Simulation summary

compound; case; functional; remark; result
splitting of Mo(C6H6)2* into co-products Mo(C6H6)* and C6H6* on the (111) face of molybdenum; -; harmonic transition-state theory on r2SCAN+rVV10//rev-vdW-DF2; "the same calculation in rev-vdW-DF2 missed its lab check on barriers; the path may rise further; only an estimate, as no saddle converged"; "log10 kf(200 °C) in s⁻¹ -3.0; log10 kf(300 °C) in s⁻¹ -0.2; log10 kf(400 °C) in s⁻¹ 1.8; 300 °C reverse rate constant per site at unit coverages, log10(k/s⁻¹) -39.8; log₁₀ of the surface reaction probability per collision from the gas phase at 300 °C -1.3"
reaction Ir(EtCp)(cod)* → Ir(cyclo[CCH2CH2CHCHCH2CH2CH])(EtCp)* + H* on Ir(211) precovered with 1.1 (EtCp) per nm²; 1.82 nm² cell, cod: 1,5-cyclooctadiene; harmonic transition-state theory on r2SCAN+rVV10//rev-vdW-DF2; "the same calculation in rev-vdW-DF2 missed its lab check on clean surfaces' barriers; the layer rearranges into a higher form than its reference, and a lower one may exist; an adsorbate's ring lies on the surface, and has nearly left its metal; the barrier may be far too high, as the path may not begin at the reactant's lowest pose; the search may have missed a lower arrangement of the layer; may be too fast, as any rise to the separated fragments isn't counted"; "log10 kf(200 °C) in s⁻¹ 5.6; log10 kf(300 °C) in s⁻¹ 6.9; log10 kf(400 °C) in s⁻¹ 7.8"
the reaction Ti(N(CH3)2)2Cl2* → Ti(N(CH3)2)2Cl* + Cl* on Al-terminated Al3Ti(110) precovered with 8.6 C per nm²; 1.4 nm² cell; harmonic transition-state theory on optB88-vdW//rev-vdW-DF2; "the same calculation in rev-vdW-DF2 missed its lab check on clean surfaces' barriers; the surface itself rearranges; the layer rearranges into a lower form than its reference; it may split as it lands; the layer has a lower arrangement that the search missed; the barrier may be too high, as the path starts above the reactants' lowest state; counts from the reactant's rearranged layer; may include a further rebuilding of the surface; the barrier may be too low, as DFT didn't follow the whole path"; "log10 kf(200 °C) in s⁻¹ 7.2; log10 kf(300 °C) in s⁻¹ 8.2; log10 kf(400 °C) in s⁻¹ 8.9"
the reaction C2H5* + O* → CH3CH* + OH* on Rh(100); -; harmonic transition-state theory on rev-vdW-DF2; this method missed its lab check on barriers; "common logarithm of the rate constant of the forward reaction in s⁻¹ per site, at 200 °C and unit coverages 4.6; common logarithm of the rate constant of the forward reaction in s⁻¹ per site, at 300 °C and unit coverages 5.9; common logarithm of the rate constant of the forward reaction in s⁻¹ per site, at 400 °C and unit coverages 6.9; 300 °C reverse rate constant per site at unit coverages, log10(k/s⁻¹) 3.1"
reaction Cu(acac)* → Cu(CH3C(O)CHC(CH2)O)* + H* on Al/Cu-terminated θ-CuAl2(101); acac: acetylacetonate; harmonic transition-state theory on r2SCAN+rVV10//rev-vdW-DF2; the same calculation in rev-vdW-DF2 missed its lab check on barriers; "log10 kf(200 °C) in s⁻¹ 1.2; log10 kf(300 °C) in s⁻¹ 3.0; log10 kf(400 °C) in s⁻¹ 4.3"
reaction Ni(iPr-amd)2* → Ni(iPr-amd)* + iPr-amd* on Ni/Si-terminated NiSi(111); iPr-amd: N,N'-diisopropylacetamidinate; harmonic transition-state theory on rev-vdW-DF2; "this method missed its lab check on barriers; the surface itself rearranges; no saddle was found on the path"; "log10 kf(200 °C) in s⁻¹ 5.4; log10 kf(300 °C) in s⁻¹ 6.8; log10 kf(400 °C) in s⁻¹ 7.9; 300 °C reverse rate constant per site at unit coverages, log10(k/s⁻¹) -16.8"
the reaction AlH(Cp)* → AlH* + (Cp)* on Al-terminated D023-ZrAl3(110); -; harmonic transition-state theory on RPBE//rev-vdW-DF2; -; "log10 kf(200 °C) in s⁻¹ 7.5; log10 kf(300 °C) in s⁻¹ 8.4; log10 kf(400 °C) in s⁻¹ 9.0; 300 °C reverse rate constant per site at unit coverages, log10(k/s⁻¹) 9.5"
elementary step TaI5* → TaI4* + I* on Al3Ta(110) (Al termination) with CH3CH(CH2)CH3 pre-adsorbed at 3.6 per nm²; simulation cell of 1.4 nm² in the surface plane; harmonic transition-state theory on RPBE//rev-vdW-DF2; "the layer rearranges into a higher form than its reference, and a lower one may exist; may be too fast, as any rise to the separated fragments isn't counted; the reactant is unbound in this method, so this means little"; "log10 kf(200 °C) in s⁻¹ 11.3; log10 kf(300 °C) in s⁻¹ 11.6; log10 kf(400 °C) in s⁻¹ 11.7"